Calculations on a surface Mo atom (bonded to H and 10 Mo, and to C of the adsorbate; level with the adsorbate-free surface's top heavy atom; one of 2 alike) beside intact adsorbed (2,4-dimethylpentadienyl)(ethylcyclopentadienyl)ruthenium on bare Mo(110) (coverage 0.89 per nm²) with r2SCAN+rVV10 (remark: partly dissociated, with a bond stretched by over 18%) yield a bond distance R(Mo–H) of 2.12 Å, a shortest Mo-Mo bond distance of 2.65 Å, a longest Mo-Mo bond distance of 3.17 Å and a molybdenum–carbon bond distance to the adsorbate of 2.45 Å.